First-principles data

* gaseous Mo(MeCp)(CO), name: carbonyl(methylcyclopentadienyl)molybdenum: B2GP-PLYP-D3(BJ)//ωB97X-D3(BJ) (remark: a ground state's spin is unsure; spin-contaminated) vertical ionization energy 6.56 eV
* a-Si₃N₄ surface bearing 4.3 NH₂ groups and 4.3 NH groups per nm², TiCl4 adsorbed on a full inhibitor layer of acetic acid (bound by AcOH + NH2* → C2H3O2* + NH3; 4.3 per nm²), supercell area 1.16 nm², p_gas = 10 Pa: transition-state theory on HSE06-D3(BJ)//r2SCAN+rVV10 (remark: not checked against measurements; one patch of a glass that a learned potential made; the slab has a lower form; with estimated vibrations) log10 of the equilibrium fractional coverage by the intact molecule, ignoring reactions (250 °C) -2.1
* monoclinic hafnium oxide, pair made of a nitrogen-on-oxygen substitution and the hydrogen interstitial, O site type: 4 × Hf at mean 2.20 Å, spin polarization 1 μB at q = -1 and 0 μB at q = -2, metastable minimum used for q = -1: DD-r2SCAN (remark: one charge is never the lowest (negative U); the pair isn't bound at some charges; the host also self-traps holes; such barriers missed their lab check, and real ones can be far lower) Marcus capture barrier (hole capture at charge -2) 0.26 eV
* m-zirconia, iron-on-zirconium substitution, charge -1, spin 5/2, about C1 symmetry, nucleus: O with 1 Fe at 1.96 Å and 2 Zr at 2.03 to 2.14 Å, 1.96 Å from the atom with the most spin: DFT-HSE06 net p spin on the atom (in its PAW sphere) 0.112 electrons
* the reaction MoOCl* → MoO* + Cl* on Si-terminated tetragonal MoSi2(112): RPBE//rev-vdW-DF2 (remark: this method puts whole depositions too far uphill) reaction energy (each species adsorbed separately) 0.02 eV
* 4H-silicon carbide [P6₃mc], manganese-on-silicon substitution, 4H polytype, charge +1, spin 1, on the hexagonal site of Si, about C3v symmetry, nucleus: Mn with 4 C at 1.91 to 1.92 Å, part of the defect and with the most spin: DFT-HSE06 (remark: transition-metal guests' couplings missed their lab check; may be spin-contaminated; the orbital term is left out, and may be large) principal ⁵⁵Mn hyperfine value (smallest in size) -65.3 MHz, principal ⁵⁵Mn hyperfine value (middle in size) -67.4 MHz, principal ⁵⁵Mn hyperfine value (largest in size) -67.4 MHz, core-polarization part of the isotropic ⁵⁵Mn hyperfine coupling -345 MHz
* reactant complex of the gas-phase insertion Si(CH3)3(N(CH3)2) + SiH2 → CH3N(CH3)Si(CH3)2SiH2CH3, total electron spin 0: ωB97X-D3(BJ) entropy at 298 K and 1 bar relative to the separated reactants -179.8 J/(mol K), N-Si distance (additional bond between the two reactants) 2.01 Å, N-Si Mayer bond order (additional bond between the two reactants) 0.61, total Hirshfeld charge on the first reactant's atoms 0.32 e
* interstitial H in amorphous InGaZnO4, charge +1, as a hydroxyl whose O is bonded to Ga at 1.98 Å, In at 2.20 Å, Zn at 2.30 Å, with the next O 2.14 Å from H: DFT-r2SCAN (remark: a learned potential made the glass; this method's wavenumbers just missed their lab check) harmonic O-H stretch wavenumber 3664 cm-1, O-H bond length 0.969 Å, Bader charge of H 0.58 e
* In-Ga-Zn oxide (amorphous, 3:1:1 metal atomic ratio), In atom (bonded to 5 O; to 6 O without the defect; 2.84 Å from the defect) at interstitial H (charge -1; as a hydroxyl; nearest metals Zn at 2.5 Å, Ga at 2.5 Å, Zn at 2.5 Å, In at 2.6 Å and In at 2.8 Å): LAK on r2SCAN geometries (remark: such values missed their lab check, which had only other elements; a learned potential made the glass; it may ionize in a larger cell; metals trap two of the electrons, and in HSE06 such forms are almost never as stable as charge +1; includes a lasting rearrangement of the glass) quadrupole coupling C_Q of ¹¹⁵In 207 MHz
* gaseous ZrF4(PH3), name: tetrafluoro(phosphine)zirconium: ωB97X-D3(BJ) zero-point energy 0.955 eV
* reaction Ru(PF3)5(g) + 15 H2O(g) → Ru(s) + 15/2 O2(g) + 5 PH3(g) + 15 HF(g): RPBE//rev-vdW-DF2 (remark: this method missed its lab check, putting depositions too far uphill) electronic reaction energy 42.08 eV, reaction free energy with each gas at 1 bar (200 °C) 32.09 eV, reaction free energy with each gas at 1 bar (300 °C) 30.40 eV, reaction free energy with each gas at 1 bar (400 °C) 28.71 eV
* single Si vacancy in the near-interface region of HfO₂ on (001)-oriented Si, HfO₂/Si(001) interface 1 at the upper face of the Si, 8.5 Å deep in Si, site with Si coordination number 4: DFT-r2SCAN (remark: one site in one model; the defect moves or rebonds away from this site; not converged with the cell's size; the same calculation in HSE06 missed its lab check) transition level above valence band of Si (0/-1) 0.44 eV